DFT results

crystal, symmetry, theory, bulk modulus [GPa], experiment
rhombohedral Ho2Th, "R-3m, no. 166", r2SCAN meta-GGA, 48, -
tetragonal Co4GdSn6, "I-42m, no. 121", r2SCAN meta-GGA, 111, -
orthorhombic Ge2LiSr, "Pnma, no. 62", r2SCAN meta-GGA, 43, -
Ba2Mg(BO3)2, R-3m, r2SCAN meta-GGA, 99, -
KFe2S3, Cmcm, r2SCAN meta-GGA, 21, -
MnCoCuGe2, P3m1, r2SCAN meta-GGA, 126, -
inverse Heusler CoFe2Ga, -, r2SCAN meta-GGA, 173, -
tetragonal HgLi2SnTe4, "I-42m, no. 121", r2SCAN meta-GGA, 27, -
triclinic AlN7O2Si5Sr, "P1, no. 1", r²SCAN+rVV10, 147, -
Rb2In2As2O, P63/mmc, r²SCAN+rVV10, 37, -
chalcopyrite magnesium germanium diarsenide, -, r2SCAN meta-GGA, 60, -
cubic Er2O7V2, "Fd-3m, no. 227", r2SCAN meta-GGA, 219, -
monoclinic CuSScSe, "C2/m, no. 12", r2SCAN meta-GGA, 67, -
monoclinic aluminium selenide, "Cc, no. 9", r2SCAN meta-GGA, 33, -
nickel(II) orthosilicate spinel, -, r2SCAN meta-GGA, 227, "bulk modulus = 227 GPa (spinel, isothermal, K' fixed at 4)"
Li2O, Pnma, r2SCAN meta-GGA, 81, bulk modulus = 188 GPa (anti-cottunite)